First-principles data

1. AgSn2 (space group I4/mmm), (110) surface, 11.4 Å film: PET-MAD-S 1.6 (machine-learned potential) γ_surf 0.5 J m-2
2. C, sheet: GGA-PBEsol a 2.461 Å, vertical distance between the top and bottom atoms 0.000 Å
3. In2Al5P7 (space group Cm), neutral point defect V(In) (site 1 of 2), 42-atom cell, chemical potentials of the pure elements: GGA-PBE ΔEf 3.6 eV
4. 2H-SnS2 (space group P-3m1), sheet, 1 layer: PBEsol+D3(BJ) VBM depth below vacuum 6.7 eV; vs expt.: SnS2 (P-3m1): ionisation energy 6.44 eV (single crystal, 300 K, slight surface contamination, possible band bending, XPS)
5. (001) lacunar spinel Mo4GaS8 surface (space group F-43m), t_film = 14.7 Å: CHGNet 0.3.0 (machine-learned potential) γ_surf 0.2 J m-2
6. (010) Li2TaNbO6 surface (space group Amm2), t_film = 13.3 Å: HSE06@PBE calculated band-gap energy 5.3 eV
7. Sc2BiAlO6 (space group R3), neutral Bi vacancy, 40-atom cell: DFT-LDA cell spin magnetic moment 1 Bohr magnetons, highest spin moment of any atom 0.166 Bohr magnetons
8. HfZrCN (space group R3m): SevenNet-l3i5 (machine-learned potential) average volume per atom 12 Å³/atom